Simulation summary

r2SCAN meta-GGA gives Sc4Ag3Ga(101) (P4/mmm) a surface energy per unit area of 1.37 J m-2.

r2SCAN meta-GGA gives tetragonal BaCN2(100) a surface energy per unit area of 0.62 J m-2.

r²SCAN+rVV10 gives KBa2PCl2 (P63mc) a V/N of 33.7 Å^3/atom.

r²SCANh predicts that MnO2 (Pbca) has a computed E_g (direct) of 2.03 eV, a density of 5.08 g cm⁻³ and an energy relative to competing phases of 45 meV per atom. When MnO2 (phase not stated) is measured, the density is 5026 kg/m³ (298 K). When MnO2 (pyrolusite, P42/mnm) is measured, the band gap is 0.25 eV.

r²SCAN+rVV10 predicts that EuAg12Cd11Ga12Te36 (Cm) (remark: the magnetic order is undecided) has a magnetization M of 0.10 μB per atom.

r2SCAN meta-GGA predicts that Ti4Ta2Sn3C4 (P63/mmc) has a density of 8.52 g cm⁻³, an energy relative to competing phases of 23 meV per atom, a cohesive energy of 6.48 eV atom⁻¹ and a N(E_F) of 0.35 per eV per atom.

r2SCAN meta-GGA predicts that MgNi2Au13CdIn (P3) has a bulk modulus B of 139 GPa.

r²SCAN+rVV10 gives KCdAs (Pnma) a density of 4.95 g cm⁻³, an energy relative to competing phases of 14 meV per atom and a cohesive energy of 2.31 eV atom⁻¹.